First-principles data

Sc4AsPSe2 (space group #10) was studied in r²SCAN, where its interband part of Im ε(ω) at a photon energy of 3 eV equals 7.9 and its interband part of Im ε(ω) at a photon energy of 5 eV equals 9.9.
LiLaIn2Br6 (space group #14) was studied in r²SCAN+rVV10, where its magnitude of CQ(La) equals 9.02 MHz, its highest NQR transition frequency for La equals 1.89 MHz, its electric field gradient Vzz at In equals -1.45 ×10²¹ V/m², its EFG asymmetry parameter η at the In site equals 0.61, its magnitude of CQ(In) equals 27.0 MHz and its highest NQR transition frequency for In equals 4.37 MHz.
SrAu2In2 (space group #62) was studied in r²SCAN, where its bulk modulus K equals 64 GPa.
3R-niobium diselenide was studied in r²SCAN+rVV10, where its DOS(EF) equals 0.36 per eV per atom.
La4CO3 (space group #13) was studied in r²SCAN, where its ρ × λ (worst axis) equals 19.5 ×10⁻¹⁶ Ω m².
Within r²SCAN+rVV10, Mg2Cd2Te3Se (space group C2) is found to have an effective mass of electrons of 0.17 m₀.
alpha-AgGaO2 (space group R-3m) was studied in r²SCAN with spin–orbit coupling, where its spin splitting of the valence band equals 0.00 meV, its VB spin-splitting coefficient α equals 0.00 eV Å, its spin splitting ΔCB equals 0.00 meV and its coefficient α of the linear-in-k spin splitting in the conduction band equals 0.00 eV Å.
PaCuGeO (space group #129) was studied in r²SCAN, where its ρ × λ (worst axis) equals 136 ×10⁻¹⁶ Ω m².
Within r²SCAN, the 119Sn Mössbauer spectrum of ZrAuZnSn (space group #47) is found to have an isomer shift at Sn nuclei (CaSnO3 or SnO2 standard) of 1.88 mm/s, a QS(Sn) of -1.97 mm/s, an electric field gradient Vzz at Sn of 23.7 ×10²¹ V/m² and an EFG asymmetry parameter η at the Sn site of 0.10.
CuAg14Ge (space group #38) was studied in r²SCAN, where its electric field gradient Vzz at Cu equals 1.25 ×10²¹ V/m², its EFG asymmetry parameter η at the Cu site equals 0.02, its magnitude of CQ(Cu) equals 6.63 MHz and its highest NQR transition frequency for Cu equals 3.31 MHz.
C8H20AlNO (space group #2) was studied in r²SCAN+rVV10 shifted to the HSE06 gap, where its 589 nm refractive index along an indicatrix axis inclined at 45° to a equals 1.57, its RI (λ = 589 nm, close to the ac-plane normal) equals 1.58 and its n at 589 nm along the indicatrix axis 40° from the crystallographic c axis equals 1.60.
BaTa2O3(PO4)2 (space group #166) was studied in r²SCAN, where its me* in the ab plane equals 0.67 m₀ and its electron effective mass along c equals 11 m₀.
BaRhSn5 (space group #123) was studied in r²SCAN, where its mean atomic volume equals 26.2 Å^3/atom.
Within r²SCAN, Ga6(BO3)5F3 (space group P63/m) is found to have a VB1–VB2 splitting of 0.00 eV.
C2H7N4SBr (space group P-1) was studied in r²SCAN+rVV10, where its effective mass mn* for electrons 7° away from the a axis equals 4.2 m₀, its electron effective mass at 7° from the normal to the ac plane equals 7.7 m₀ and its electron effective mass at 3° from the normal to the ab plane equals 15 m₀.
Within HSE, BiGaO3 (space group Cm) is found to have a calculated Eg of 3.34 eV.
LaYB12 (space group #225) was studied in r²SCAN, where its Bader partial charge averaged over La sites equals 1.76 e, its Bader partial charge averaged over Y sites equals 1.93 e and its Bader partial charge averaged over B sites equals -0.31 e.
Within r²SCAN, titanium (space group #63) is found to have a nearest-neighbour Ti–Ti distance of 2.65 Å.
Within r²SCAN, NbGa2Al (space group #119) is found to have a bare intraband plasma frequency ħω_p of 2.03 eV, a minimum unscreened plasma energy over polarizations of 1.90 eV, a ħω of the lowest plasmon of 16.39 eV, an opaque-surface solar absorptance α_sol of 49 %, a daylight transmittance of a 10 nm film of 18 % and a width of the photon-energy range with hyperbolic dispersion of 0.00 eV.
BiRhIrO6 (space group #102) was studied in r²SCAN, where its mean atomic volume equals 11.9 Å^3/atom.
Within r²SCAN, ZrCoNiIn (space group #216) is found to have a nearest-neighbour Co–In distance of 2.73 Å, a nearest-neighbour Zr–Co distance of 2.73 Å and a nearest-neighbour Zr–Ni distance of 2.73 Å.
Within r²SCAN+rVV10 shifted to the HSE06 gap, C4H8B8N2 (space group #15) is found to have an E_onset (direct absorption, α = 1/μm) of 5.83 eV, a calculated absorption onset relative to the band gap of 0.17 eV, an E_onset (direct absorption, α = 10/μm) of 5.89 eV, a linear absorption coefficient (direct transitions, 589 nm) of 0.00 per μm and a maximum theoretical PV efficiency for a 0.5-micrometer-thick absorber (direct absorption only) of 0.0 %.
Within r²SCAN+rVV10, KNaCuBr4 (space group #2) is found to have a mean atomic volume of 28.5 Å^3/atom.
BaRh2GaGe (space group #107) was studied in r²SCAN (remark: metallic, and in good metals electrons carry most of the heat), where its Pugh ratio (K/G) equals 1.53, its longitudinal sound velocity vL equals 3.98 km s⁻¹, its vt equals 2.35 km s⁻¹, its average sound speed v_avg equals 2.61 km s⁻¹, its Debye characteristic temperature equals 281 K and its κph,min equals 0.63 W/(m·K).